DFT results

Q: What does r2SCAN, harmonic give for TaNiB2 in Pnma, No. 62 (element: Ni)?
A: The root-mean-square displacement of Ni along one axis at 298 K by r2SCAN is 0.055 Å.